Simulation summary

HF-induced Si–O bond scission in Si(CH3)2(OH)–OSiH3 (low-k OSG cluster model) in water, plus 3 explicit H2O, etchant conc. 1 M, proceeding associatively by ωB97M-V/C-PCM//B3LYP-D4 (remark: this method missed its lab check; in ωB97M-V/SMD it lies below a neighboring minimum, so is no barrier from that side) => ΔG(separated reactants → TS2) at 25 °C (H transfer) 76.7 kJ/mol, G_rel of the 3rd TS (Si–O bond scission with H transfer, T = 25 °C, zero at isolated reactants) 77.5 kJ/mol
the aqueous cleavage of the B-O bond of B(OH)2-OB(OH)2 (a cluster model of B2O3) by HF, 3 further explicit waters, etchant at 1 mol/L, associative path by ωB97M-V/SMD//B3LYP-D4 (remark: this method missed its lab check; in ωB97M-V/SMD it lies below a neighboring minimum, so is no barrier from that side) => ΔG(separated reactants → TS2) at 25 °C (H transfer) 27.4 kJ/mol
aqueous Si(OH)3-CH2CH2SiH3 + H3O⁺ acid hydrolysis reaction (Si–C cleavage, cluster model of SiC or SiCO), 3 additional explicit water molecules, 1 M etchant, dissociative pathway by LC-ωPBE-D3(BJ)/SMD//B3LYP-D4 (remark: this method missed its lab check; no saddle was found, so a constrained structure stands in for it; probably too high, as the hydronium must stay beside the bond) => free energy of the second transition state (Si–O bond formation and hydrogen transfer) with respect to the isolated reactants at 25 °C 125.7 kJ/mol
hydrolytic Ge–O scission in aqueous acid (H3O⁺) of the Ge(OH)3-OSiH3 cluster representing the oxide of SiGe, plus 3 explicit H2O, etchant conc. 1 M, proceeding associatively by PBE0-D3(BJ)/SMD//B3LYP-D4 (remark: this method missed its lab check; in ωB97M-V/SMD it lies below a neighboring minimum, so is no barrier from that side; probably too high, as the hydronium must stay beside the bond) => ΔG(separated reactants → TS2) at 25 °C (H transfer) 53.4 kJ/mol
the aqueous cleavage of the Si-N bond of Si(NHSiH3)(OH)2-NHSiH3 (a cluster model of silicon nitride) by acid hydrolysis with H3O⁺, 3 further explicit waters, etchant at 1 mol/L, associative path by ωB97M-V/C-PCM//B3LYP-D4 (remark: this method missed its lab check; in ωB97M-V/SMD it lies below a neighboring minimum, so is no barrier from that side) => ΔG(separated reactants → TS2) at 25 °C (H transfer) 36.2 kJ/mol, ΔG‡ for H transfer via TS3 measured from the separated reactants at 25 °C 43.9 kJ/mol
the aqueous cleavage of the Si-As bond of Si(OH)3-AsH2 (a cluster model of arsenic-doped silicon) by OH⁻, 3 further explicit waters, etchant at 1 mol/L, associative path by PBE0-D3(BJ)/SMD//B3LYP-D4 (remark: this method missed its lab check; in ωB97M-V/SMD it lies below a neighboring minimum, so is no barrier from that side) => Gibbs free energy of TS2 (Si–As bond cleavage) relative to the separated reactants at 25 °C 4.3 kJ/mol
Si–N bond cleavage by HF together with H3O⁺ in the silicon nitride cluster model Si(NHSiH3)(NH2)2-NH2 in aqueous solution, explicit solvation by 3 extra waters, 1 molar etchant in preassociated form, associative channel by ωB97M-V/SMD//B3LYP-D4 (remark: this method missed its lab check; in ωB97M-V/SMD it lies below a neighboring minimum, so is no barrier from that side) => free energy of the second transition state (2 hydrogen transfers) with respect to the isolated reactants at 25 °C -57.8 kJ/mol
F⁻ attack on a Si(GeH3)2(OH)-GeH3 cluster representing SiGe with Si–Ge bond rupture in aqueous medium, plus 3 explicit H2O, etchant conc. 1 M, proceeding associatively by ωB97M-V/SMD//B3LYP-D4 (remark: this method missed its lab check; no saddle was found, so a constrained structure stands in for it) => Gibbs free energy of TS2 (Si–Ge bond cleavage) relative to the separated reactants at 25 °C 39.8 kJ/mol
aqueous cleavage of the B-O bond of B(OH)2-OPO(OH)2 (a cluster model of borophosphosilicate glass) by acid hydrolysis with H3O⁺, plus 3 explicit H2O, etchant conc. 1 M, proceeding associatively by ωB97M-V/SMD//B3LYP-D4 (remark: this method missed its lab check; in ωB97M-V/SMD it lies below a neighboring minimum, so is no barrier from that side; probably too high, as the hydronium must stay beside the bond) => ΔG(separated reactants → TS2) at 25 °C (H transfer) 34.9 kJ/mol
acid hydrolysis of the Si–N bond of Si(OH)2-NH in the Si(OH)2NH(SiH2NH)2 ring (silicon nitride cluster model) with H3O⁺ in aqueous solution, plus 3 explicit H2O, etchant conc. 1 M, proceeding associatively by LC-ωPBE-D3(BJ)/SMD//B3LYP-D4 (remark: this method missed its lab check; in ωB97M-V/SMD it lies below a neighboring minimum, so is no barrier from that side) => free energy of the second transition state (2 hydrogen transfers) with respect to the isolated reactants at 25 °C 32.0 kJ/mol, free energy at 25 °C of the third activated complex (cleavage of the Si-N bond) with the separated reactants taken as zero 44.5 kJ/mol
Ta–O bond cleavage in TaO(OH)2-OTaO(OH)2 (a cluster model of Ta2O5) by H2O2 in aqueous solution with the reagent's O–O bond left intact, 3 additional explicit waters, etchant concentration 1 mol/L, via initial coordination of the entering group to the metal by PBE0-D3(BJ)/SMD//B3LYP-D4 (remark: this method missed its lab check; in ωB97M-V/SMD it lies below a neighboring minimum, so is no barrier from that side; includes the metal's uptake of water; the metal may hold too few waters; forms with a further bridge, which can be much lower, were left out) => ΔG(separated reactants → TS2) at 25 °C (H transfer) -46.2 kJ/mol
aqueous cleavage of the Si-O bond of SiF2-O in the ring SiF2O(SiH2O)2 (a cluster model of strained SiO2) by HF with H3O⁺, explicit solvation by 3 extra waters, 1 molar etchant in preassociated form, associative channel by PBE0-D3(BJ)/SMD//B3LYP-D4 (remark: this method missed its lab check; in ωB97M-V/SMD it lies below a neighboring minimum, so is no barrier from that side) => ΔG(separated reactants → TS2) at 25 °C (H transfer) 40.5 kJ/mol, free energy at 25 °C of the third activated complex (cleavage of the Si-O bond) with the separated reactants taken as zero 40.3 kJ/mol
HF-mediated Si–N bond scission in aqueous solution at a SiF-NH vertex of the Si4(NH)6 cage (silicon nitride cluster model, H on the other vertices), plus 3 explicit H2O, etchant conc. 1 M, proceeding associatively by ωB97M-V/SMD//B3LYP-D4 (remark: this method missed its lab check; in ωB97M-V/SMD it lies below a neighboring minimum, so is no barrier from that side) => Gibbs free energy of TS2 (Si–N bond cleavage) relative to the separated reactants at 25 °C -49.7 kJ/mol
water-induced Si–O bond scission in aqueous Si(OSiH3)F2-OSiH3 (a molecular model of SiO2), associative route in pure H₂O, 3 explicit waters in addition to the reactants by r²SCAN-D4/SMD//B3LYP-D4 (remark: this method missed its lab check; in ωB97M-V/SMD it lies below a neighboring minimum, so is no barrier from that side) => ΔG(separated reactants → TS2) at 25 °C (H transfer) 17.6 kJ/mol
aqueous-phase oxidation of Si(OH)2F-H at the Si-H bond by the HO2⁻ anion, stepwise oxidation mechanism, 3 additional explicit waters, etchant concentration 1 mol/L by ωB97M-V/C-PCM//B3LYP-D4 (remark: this method missed its lab check; probably too high, as this functional overestimates saddles with a long O-O bond) => TS2 free energy at 25 °C referenced to infinitely separated reactants (H-O bond making, Si-H and O-O bond breaking) 34.3 kJ/mol
aqueous wet-etch step in which water breaks the Si-F bond of the post-halogen-etch silicon model cluster SiH2(SiH3)-F, associative route in pure H₂O, 3 explicit waters in addition to the reactants by LC-ωPBE-D3(BJ)/SMD//B3LYP-D4 (remark: this method missed its lab check; in ωB97M-V/SMD it lies below a neighboring minimum, so is no barrier from that side) => free energy of the second transition state (2 hydrogen transfers) with respect to the isolated reactants at 25 °C 57.0 kJ/mol, free-energy change from the separated reactants to the third transition state at 25 °C (breaking of the Si-F bond and transfer of 2 H) 59.5 kJ/mol
Si–O bond-breaking reaction of the SiO2 model cluster Si(OSiH3)F2-OSiH3 with HF and H3PO4 in water, explicit solvation by 3 extra waters, 1 molar etchant in preassociated form, associative channel by ωB97M-V/C-PCM//B3LYP-D4 (remark: this method missed its lab check; in ωB97M-V/SMD it lies below a neighboring minimum, so is no barrier from that side) => ΔG(separated reactants → TS2) at 25 °C (H transfer) 44.4 kJ/mol
aqueous cleavage of the Si-O bond of Si(OH)3-OB(OH)3⁻ (a cluster model of borosilicate glass) by HF with H3O⁺, explicit solvation by 3 extra waters, 1 molar etchant in preassociated form, associative channel by ωB97M-V/C-PCM//B3LYP-D4 (remark: this method missed its lab check; in ωB97M-V/SMD it lies below a neighboring minimum, so is no barrier from that side) => ΔG(separated reactants → TS2) at 25 °C (H transfer) -29.1 kJ/mol, free energy of the H-transfer transition state TS4 relative to the isolated reactants at 25 °C -33.5 kJ/mol
aqueous etching reaction in which HF acts with ethanoic acid to split the Si–N bond of Si(NHSiH3)2F-NHSiH3 (a model cluster for Si3N4), explicit solvation by 3 extra waters, 1 molar etchant in preassociated form, associative channel by LC-ωPBE-D3(BJ)/SMD//B3LYP-D4 (remark: this method missed its lab check; in ωB97M-V/SMD it lies below a neighboring minimum, so is no barrier from that side) => ΔG(separated reactants → TS2) at 25 °C (H transfer) 20.5 kJ/mol
OH⁻ attack on a GaCl2(H2O)-AsH2 cluster representing GaAs with Ga–As bond rupture in aqueous medium, reactants plus 3 explicit H2O, etchant conc. 1 M, hydrolysis route by PBE0-D3(BJ)/SMD//B3LYP-D4 (remark: this method missed its lab check; in ωB97M-V/SMD it lies below a neighboring minimum, so is no barrier from that side; includes the metal's uptake of water; the metal may hold too few waters) => ΔG(separated reactants → TS2) at 25 °C (H transfer) 16.0 kJ/mol
aqueous-phase Si–N bond cleavage by H2O, assisted by H3PO4, at the Si(NH2)2-NH linkage of the ring Si(NH2)2NH(SiH2NH)2 (cluster model of silicon nitride), plus 3 explicit H2O, etchant conc. 1 M, proceeding associatively by LC-ωPBE-D3(BJ)/SMD//B3LYP-D4 (remark: this method missed its lab check; in ωB97M-V/SMD it lies below a neighboring minimum, so is no barrier from that side) => free energy of the second transition state (2 hydrogen transfers) with respect to the isolated reactants at 25 °C -6.5 kJ/mol
breaking of the Si–N bond by an aqueous HF2⁻ ion in a Si(OSiH3)(NH2)2-NHSiH3 cluster representing silicon oxynitride, plus 3 explicit H2O, etchant conc. 1 M, proceeding associatively by ωB97M-V/C-PCM//B3LYP-D4 (remark: this method missed its lab check; in ωB97M-V/SMD it lies below a neighboring minimum, so is no barrier from that side) => ΔG(separated reactants → TS2) at 25 °C (H transfer) 55.5 kJ/mol, ΔG‡ for H transfer via TS3 measured from the separated reactants at 25 °C 57.4 kJ/mol
ethylenediamine-assisted hydrolysis of the Si–N bond in the silicon nitride cluster model Si(OH)3-NH2 in aqueous solution, plus 3 explicit H2O, etchant conc. 1 M, proceeding associatively by ωB97M-V/C-PCM//B3LYP-D4 (remark: this method missed its lab check; in ωB97M-V/SMD it lies below a neighboring minimum, so is no barrier from that side) => ΔG(separated reactants → TS2) at 25 °C (H transfer) 10.5 kJ/mol
HF-assisted reaction of H2O with Si(SiH3)3-H (Si cluster model) that breaks the Si–H bond in aqueous solution, plus 3 explicit H2O, etchant conc. 1 M, proceeding associatively by ωB97M-V/SMD//B3LYP-D4 (remark: this method missed its lab check; in ωB97M-V/SMD it lies below a neighboring minimum, so is no barrier from that side) => ΔG(TS2, Si–H cleavage + H transfer) vs. separated reactants at 25 °C 127.2 kJ/mol